First-principles data

At the r2SCAN ΔSCF on r2SCAN+rVV10 geometries level, a C atom (in a molecule with no bond to the surface; bonded to 2 H, C and Zn; one of 2 alike) of intact adsorbed ZnEt2 on α-cristobalite SiO2(101) with OSiMe3 and OH coverages of 2.4 and 2.4 nm⁻² (coverage 0.61 per nm²) (remark: not checked against measurements; one of several forms of this termination) shows a CLS of C 1s relative to C bonded to 2 H, C and Zn in diethylzinc vapour of -1.25 eV, a ΔE_IS(C 1s) relative to C bonded to 2 H, C and Zn in ZnEt2 gas of -0.38 eV and a final-state (screening) part of the C 1s shift (relative to C bonded to 2 H, C and Zn in gaseous ZnEt2) of -0.87 eV.
At the r2SCAN ΔSCF on r2SCAN+rVV10 geometries level, a C atom (bonded to 3 F and C; one of 2 alike) of intact adsorbed hexafluoroacetylacetone (enol) on aminated m-HfO2(001) with 3.8 bridging NH2/nm² and 3.8 bridging OH/nm² (coverage 0.95 per nm²) (remark: not checked against measurements; the surface is metastable, as it has a lower form; at best metastable, as a reacted form is lower; a bond of the surface opens) shows a core-level C 1s binding-energy shift relative to C bonded to 3 F and C in gaseous Hhfac, a mean over 2 such atoms of -2.55 eV, an initial-state part of the C 1s shift (relative to C bonded to 3 F and C in gaseous Hhfac, a mean over 2 such atoms) of -1.36 eV and a final-state (screening) part of the C 1s shift (relative to C bonded to 3 F and C in gaseous Hhfac, a mean over 2 such atoms) of -1.19 eV.